Simulation summary

DFT (r2SCAN) predicts that a Zn atom (bonded to 3 O and 1 H; to 4 O without the defect; 1.72 Å from the defect) at an O vacancy holding one H (charge +1; as H on metal; the missing O was bonded to 1 Ga and 2 Zn; nearest metals Zn at 1.8 Å, Ga at 1.8 Å, Ga at 2.8 Å, Zn at 2.9 Å and Zn at 3.4 Å) in a-In–Ga–Zn–O with cation ratio In:Ga:Zn = 1:3:6 (remark: not checked against measurements; a learned potential made the glass; without the cell's charged background, about 0.2 eV higher per unit of positive charge; with the core hole its sign may differ) has an initial-state chemical shift of the Zn 1s binding energy from its mean in the defect-free film of 0.56 eV and an initial-state chemical shift of the Zn 1s XPS binding energy from the same atom's defect-free value of 0.82 eV.
HISS gives an N dangling bond (backed by two Ga and one Al) with added F near the interface of Si3N4 on the polar faces of Al0.25Ga0.75N (1.1 Å into the Al0.25Ga0.75N from interface 2, the N face, (000-1), of Al0.25Ga0.75N against Si3N4) (remark: one site in one model; a metastable level in HSE06; a lower structure may be missing; involves a charge at which the stack's own anions bond to each other; the carrier is trapped on other atoms nearby; the same calculation in HSE06 missed its lab check) a +4/+2 CTL relative to the Al0.25Ga0.75N VBM of 1.12 eV, a +2/+1 CTL relative to the Al0.25Ga0.75N VBM of 2.20 eV and a +2/0 CTL relative to the Al0.25Ga0.75N VBM of 1.93 eV.